[r²SCAN+rVV10] CdCu2SiSeS3(111) (Cm): surface formation energy = 0.65 J/m2
[r2SCAN meta-GGA] Co (Fm-3m), (211) surface: surface formation energy = 2.69 J/m2 [measured: Co (Fm-3m): mean surface energy = 1.95 J/m² (solid at melting point)]
[DFT (PBEsol)] Sn2Ir2LuLi (P63/mmc): atomic volume = 18.2 A^3/atom
[r2SCAN meta-GGA] WTc3 (P42/mmc), (221) surface: surface formation energy = 3.09 J/m2
[r2SCAN meta-GGA] Cu3SeS2 (Cmc21): rms group velocity of electrons at the Fermi energy = 4.36 10⁵ m/s, a-axis plasma energy ħω_p = 4.45 eV, b-axis plasma frequency = 4.36 eV, c-axis plasma frequency = 4.77 eV
[PBEsol, with independent particles] Mg2La7N8 (P-3m1), gap: HSE06, wavelength: 193, period: 100, width: 30, height: 150: refractive index n of the film at 193 nm = 2.26, 193 nm k value of the film = 1.44
[r²SCAN+U] WV4O9 (P-1): bulk elastic modulus = 114 GPa
[r2SCAN meta-GGA] Ti4Ir3 (I4/mmm): rms group velocity of electrons at the Fermi energy = 3.00 10⁵ m/s, a-axis plasma energy ħω_p = 3.54 eV, b-axis plasma frequency = 3.54 eV, c-axis plasma frequency = 2.62 eV
[DFT (PBEsol)] Cu7Ge2 (P-62m): bulk elastic modulus = 144 GPa
[r2SCAN meta-GGA] Ti2ScN3 (Immm): atomic volume = 10.0 A^3/atom
[a thermal average over PBEsol's bands (fitted to HSE06's, with spin-orbit coupling)] MgBe3Se4 (P-4m2), carriers: holes: HSE06 hole conductivity mass m*_cond = 0.947 mₑ
[r²SCAN+U] TiNiCu2O4 (C2/m): bulk elastic modulus = 151 GPa
[r²SCAN+rVV10] ErCl3 (P42/mnm): density ρ = 4.08 g/cm³ [measured: ErCl3 (C2/m): density = 3.77 g/cm³]
[r2SCAN meta-GGA] Be2ZnTe3(010) (Cc): ionization energy = 5.44 eV
[Boltzmann equation in PET-MAD, on a structure that the potential relaxed and DFT didn't] ZnAlPSe (R3m), temperature: 300: proportion of lattice thermal conductivity due to interband phonon tunnelling at 300 K (Boltzmann transport, machine-learned interatomic potential) = 2.21 %, proportion of heat-carrying phonon scattering due to 4-phonon interactions at 300 K (Peierls-Boltzmann equation, machine-learning force field) = 11.4 %, phonon mean free path at which the normalized cumulative κL reaches 0.5 (BTE with an MLFF, T = 300 K) = 91.0 nm, MLIP lattice thermal conductivity in the a direction at 300 K from the phonon BTE = 21.85 W m-1 K-1, κL along b at 300 K (BTE, MLIP) = 21.85 W m-1 K-1, κL along c at 300 K (MLIP-BTE) = 10.35 W m-1 K-1
[r2SCAN meta-GGA] Mo4V3Sr3S14F3 (P-6): E_form = -1.68 eV per atom
[r2SCAN meta-GGA] Mg4Sc2N (P-3m1): atomic volume = 19.9 A^3/atom
[r2SCAN meta-GGA] Au7Pd5 (Immm): modulus of rigidity = 41 GPa, Young's modulus = 115 GPa
[G₀W₀@r²SCAN, with spin-orbit coupling where it matters, averaged at 300 K, over all directions] ScSbO3 (R-3), start: r²SCAN, carriers: holes: G₀W₀ mean hole effective mass mh* = 1.53 mₑ
[Boltzmann equation in PET-MAD, on a structure that the potential relaxed and DFT didn't] Bi2MgCs4 (Pbca), temperature: 300: Tr(κL)/3 at 300 K (BTE, ML interatomic potential) = 0.24 W m-1 K-1, phonon thermal conductivity in the direction of highest conductivity at 300 K from Boltzmann transport calculations with an ML potential = 0.26 W m-1 K-1, min. principal κL (300 K, BTE, MLIP) = 0.21 W m-1 K-1, lattice thermal conductivity anisotropy ratio κ_max/κ_min at 300 K (BTE, machine-learned potential) = 1.25, average lattice thermal conductivity without isotope scattering at 300 K from the Boltzmann transport equation with a machine-learned interatomic potential = 0.24 W m-1 K-1, mean relative phonon linewidth at 300 K (BTE, machine-learning potential) = 7.16 %
[G₀W₀@r²SCAN+U with spin-orbit coupling] T′-phase CuLa2O4, start: r²SCAN+U: Eg (G0W0+SOC, starting from r2SCAN+U) = 2.50 eV, spin splitting of the conduction band edge (G0W0 on r2SCAN+U with SOC) = 0.00 eV
[r²SCAN+rVV10] AuAgAs2Te2 (P21): Λ50 at 300 K (phonon BTE, r2SCAN) = 19.7 nm, Γ_4ph/Γ_total of heat-carrying phonons at 300 K (r2SCAN, BTE) = 31.1 %
[r2SCAN meta-GGA] YPd2Sn (Fm-3m): ρ(300 K) for 8 nm × 8 nm wire from r2SCAN = 125.7 μΩ-cm
[r2SCAN meta-GGA] FeSb2(001) (Pnnm): surface formation energy = 0.95 J/m2
[r2SCAN meta-GGA] W4Ta3B2(150) (Cmmm): WF = 4.60 eV
[r2SCAN meta-GGA] SnHfRb2Cs6O8 (P21): modulus of rigidity = 11 GPa, Young's modulus = 28 GPa
[r2SCAN meta-GGA] PdSi3As4 (I-42m): atomic volume = 21.3 A^3/atom
[r2SCAN meta-GGA] SnHg2SiP4 (I-4): bulk elastic modulus = 74 GPa
[r2SCAN meta-GGA] InTlCa2(111) (Fm-3m): WF = 3.23 eV
[G₀W₀@r²SCAN] In2TlS4 (I-4): G0W0 band narrowing at the Fermi level (r2SCAN starting point) = -7 %, occupied band width W_occ (G0W0 starting from r²SCAN) = 0.99 eV, quasiparticle renormalization factor Z at EF from G₀W₀ on top of r²SCAN = 0.58
[r²SCAN, from the optical spectrum] Al7MgCu24S32 (Cmm2): Drude plasma energy ħω_p = 2.57 eV
[r²SCAN+rVV10] AlGa4In3Se12S8 (P2): atomic volume = 24.0 A^3/atom